At the r2SCAN level, Ta₂CoAl₃ in R3̄m, #166 (-0.5% strain applied along the [112̄0] axis) shows a unit cell dimension a of 5.059 Å, a c of 11.80 Å, a ρ of 9.587 g/cc, a mean NN distance of 2.591 Å, a shortest center-to-vertex distance in the Co coordination polyhedron of 2.447 Å and a longest Co–neighbour distance in the first coordination sphere of 2.451 Å.

At the r2SCAN level, YSc₃GaN₅ in R3m, #160 shows a unit cell dimension a of 3.217 Å, a c of 38.84 Å, a ρ of 5.202 g/cc and a mean NN distance of 2.245 Å.

According to r2SCAN, IrAg₂CuAl₄ in P3m1, #156 (-1.6% strain applied along the [112̄0] axis) has a unit cell dimension a of 4.234 Å, a c of 8.160 Å, a ρ of 7.693 g/cc, a mean NN distance of 2.541 Å, a shortest center-to-vertex distance in the Cu coordination polyhedron of 2.425 Å and a longest Cu–neighbour distance in the first coordination sphere of 2.981 Å.

According to HSE06, CdHgZn2Se4 in P3m1 (at 6 GPa) has a unit cell dimension a of 4.039 Å, a c of 13.52 Å, a ρ of 6.606 g/cc, a mean NN distance of 2.466 Å, a shortest center-to-vertex distance in the Cd coordination polyhedron of 2.552 Å and a longest Cd–neighbour distance in the first coordination sphere of 2.558 Å.

According to r2SCAN, TaV₂MoO₆ in R3, #146 (at a pressure of 5 GPa) (remark: doubtful) has a unit cell dimension a of 5.043 Å, a c of 14.63 Å, a ρ of 7.342 g/cc and a mean NN distance of 2.013 Å.

At the r2SCAN level, GeSiO₄ in Cmmm, #65 (-1% equibiaxial strain in (001)) shows a unit cell dimension a of 5.987 Å, a cell length b of 6.051 Å, a c of 2.792 Å, a ρ of 5.409 g/cc, a mean NN distance of 1.794 Å and a shortest center-to-vertex distance in the Ge coordination polyhedron of 1.855 Å.

At the r2SCAN level, ScInW₂O₈ in P3̄m1, #164 shows a unit cell dimension a of 5.836 Å, a c of 7.318 Å, a ρ of 5.042 g/cc, a mean NN distance of 1.893 Å, a shortest center-to-vertex distance in the O coordination polyhedron of 1.738 Å and a longest O–neighbour distance in the first coordination sphere of 1.791 Å.

At the r2SCAN level, Pd₆Au₂Zn₃Cd in I4mm, #107 shows a unit cell dimension a of 4.181 Å, a c of 20.86 Å, a ρ of 12.21 g/cc and a mean NN distance of 2.663 Å.

According to r2SCAN, ZnHgO₂ in C2/c, #15 (-3% equibiaxial strain in (001)) has a unit cell dimension a of 12.20 Å, a cell length b of 3.049 Å, a c of 5.801 Å, a ρ of 9.544 g/cc, a mean NN distance of 2.018 Å and a shortest center-to-vertex distance in the Hg coordination polyhedron of 2.008 Å.

According to r2SCAN, Ca3MgO4 in Cmmm has a unit cell dimension a of 6.602 Å, a cell length b of 9.329 Å, a c of 3.302 Å, a ρ of 3.406 g/cc, a mean NN distance of 2.299 Å and a shortest center-to-vertex distance in the Ca coordination polyhedron of 2.334 Å.

According to r2SCAN, Zr2PdSb3 in P-4m2 (+3% biaxial strain in the (001) plane) has a unit cell dimension a of 4.073 Å, a c of 8.429 Å, a ρ of 7.767 g/cc, a mean NN distance of 2.970 Å, a shortest center-to-vertex distance in the Zr coordination polyhedron of 3.005 Å and a longest Zr–neighbour distance in the first coordination sphere of 3.083 Å.

According to r2SCAN, Cs₅K₃S₂Se₂ in Cm, #8 (-1.2% strain applied along the [100] axis) has a unit cell dimension a of 18.66 Å, a cell length b of 5.740 Å, a c of 9.891 Å, a ρ of 3.195 g/cc, a mean NN distance of 3.396 Å and a shortest center-to-vertex distance in the S coordination polyhedron of 3.285 Å.